DFT results

CuAu (101)/scheelite-structured HfGeO4 (001) interface
functional: r2SCAN+rVV10 with HSE06 band edges
E_c − E_F at the interface: 1.86 eV

rhombohedral PdCoO2 (01-12)/tetragonal AgAlS2 (101)
functional: r2SCAN+rVV10 with HSE06 band edges
remark: this method failed a lab check: a barrier's change between two metals on one substrate
E_c − E_F at the interface: 1.74 eV
E_F − E_v at the interface: 1.45 eV

monolayer MoS2 on HfTe2
functional: r2SCAN+rVV10 with HSE06 band edges
remark: this method failed a lab check: a barrier's change between two contacts, against spectra
E_c − E_F at the interface: 0.696 eV
E_F − E_v at the interface: 1.382 eV

Pd2As on ZnO(000-1)
functional: r2SCAN with HSE06 band edges
remark: this method failed its lab check
E_c − E_F at the interface: 1.26 eV
E_F − E_v at the interface: 1.24 eV